LAK ΔSCF on r²SCAN geometries gives a hydroxyl's O at interstitial H (charge -1; with two electrons trapped on metals) in amorphous mixed oxide of indium, gallium and zinc in the atomic proportions 10:1:1 (remark: a learned potential made the glass; most sites may ionize in a larger cell; some sites aren't minima in HSE06; most sites include a lasting rearrangement of the glass; most sites are probably less stable than at charge +1) a 1σ spread of the O 1s core-level binding-energy shift over 17 sites of 0.49 eV.
B2GP-PLYP-D3(BJ)//ωB97X-D3(BJ) gives the gas-phase dissociative electron attachment e⁻ + Ir(Me-amd)2 → Ir(Me-amd)⁻ (rearranged) + Me-amd (Me-amd: N,N'-dimethylacetamidinato) (remark: not checked against measurements; includes a large, rough spin-orbit shift; spin-contaminated) a thermodynamic energy threshold E_thr at 0 K of 4.51 eV.
r²SCAN gives Mg solute at the (11-21)[1-100] symmetrical tilt grain boundary in hcp Ru (one solute atom per 0.84 nm²) (remark: not checked against measurements; the host has moments that may be an artifact) a solute energy at the fracture surface, left in place after cleavage, relative to substitutional solution in bulk Ru (negative = segregates) of -1.79 eV.
r²SCAN+rVV10 gives AlCl3 on H-covered Co(0001) (θ_H = 1 ML, fcc hollows) (coverage 1.19 per nm², intact) a shortest Al_ads–H_surf bond distance of 1.94 Å and a largest change in Al–Cl bond distance upon adsorption of 0.038 Å.